Calculated properties

phonons at Γ and the response to a field (r2SCAN) gives SrCaSi (Pnma, No. 62) a static relative permittivity supplied to AMSET of 24.6 and an effective polar optical phonon energy of 28 meV.